First-principles data

formula; space group; functional; remark; energy of formation [eV per atom]
MgZnSc4N4F4; F-43m; PBE; -; -2.09
In3NPSb; P3m1; PBEsol; -; 0.14
W3MoS4Te2Se2; Pm; LDA; doubtful: it includes the strain energy of another functional's geometry; -0.70
V2WGe6; C222; PBE; -; -0.09
Si3GeCSn; Cm; PBE; -; 0.38
Br2 P1 Rb1 Ti1; P6̄m2; PBEsol; -; -1.07
ordered Mg₀.₄Cd₀.₂Zn₀.₄O; Cm; r2SCAN; -; -2.05
Ga2B2N2SbAs; Pm; MACE-MPA-0 (machine-learned potential); -; -0.04